PBE0-D3(BJ)/SMD//B3LYP-D4 with no outer waters run on WO2(OH)2(H2O)2 + C6H5NO2 = WO2(C6H4NO2)(OH)(H2O) + 2 H2O (aqueous), ligand, in any protonation state: picolinate (remark: not checked against measurements, and ωB97M-V/SMD's mean absolute error on binding constants is 8.1 log units) finished: decadic logarithm of Keq at 25 °C = 6.4
ωB97M-V/SMD//B3LYP-D4 with 12 explicit outer waters plus a DLPNO-CCSD(T) correction found without them run on Ti(OH)4(H2O)2 + C3H4O4 = TiO(C3H2O4)(H2O)3 + 2 H2O (aqueous), ligand, in any protonation state: malonate (remark: not checked against measurements, and ωB97M-V/SMD's mean absolute error on binding constants is 1.8 log units) finished: decadic logarithm of Keq at 25 °C = 18.4
ωB97M-V/SMD//B3LYP-D4 with no outer waters run on Hf(C2H5NO2)(OH)4(H2O) + C2H5NO2 = Hf(C2H4NO2)2(OH)2(H2O) + 2 H2O (aqueous), ligand, in any protonation state: glycinate (remark: not checked against measurements, and ωB97M-V/SMD's mean absolute error on binding constants is 8.1 log units) finished: decadic logarithm of Keq at 25 °C = 7.1, standard Gibbs free energy of reaction at 25 °C = -40.8 kJ/mol
PBE0-D3(BJ)/SMD//B3LYP-D4 with 12 explicit outer waters run on reaction of [ZrF(OH)3(H2O)2] with HF in water to give [ZrF2(OH)2(H2O)2] and H2O (remark: not checked against measurements, and ωB97M-V/SMD's mean absolute error on binding constants is 1.8 log units) finished: decadic logarithm of Keq at 25 °C = 8.6
r2SCAN-D4/SMD//B3LYP-D4 with no outer waters run on the aqueous equilibrium [MoF2(OH)2(H2O)2] + HF ⇌ [MoF3(OH)(H2O)2] + H2O (remark: not checked against measurements, and ωB97M-V/SMD's mean absolute error on binding constants is 8.1 log units) finished: decadic logarithm of Keq at 25 °C = 6.6
r2SCAN-D4/SMD//B3LYP-D4 with no outer waters and a literature proton hydration energy run on conversion of [CrO3(OH)]⁻ to [CrO3Cl]⁻ in water that consumes one Cl⁻ and one H⁺ and releases one H2O (remark: not checked against measurements, and ωB97M-V/SMD's mean absolute error on binding constants is 8.1 log units) finished: decadic logarithm of Keq at 25 °C = 7.9
PBE0-D3(BJ)/SMD//B3LYP-D4 with no outer waters run on [TiO(H2O)5]^2+ + C2H2O4 <=> [TiO(C2H2O4)(H2O)4]^2+ + H2O (aqueous), ligand, in any protonation state: oxalate (remark: not checked against measurements, and ωB97M-V/SMD's mean absolute error on binding constants is 8.1 log units) finished: decadic logarithm of Keq at 25 °C = -3.8
LC-ωPBE-D3(BJ)/SMD//B3LYP-D4 with no outer waters run on reaction [GeF4(OH)2]²⁻ + HF ⇌ [GeF5(OH)]²⁻ + H2O in aqueous solution (remark: not checked against measurements, and ωB97M-V/SMD's mean absolute error on binding constants is 8.1 log units) finished: decadic logarithm of Keq at 25 °C = 9.7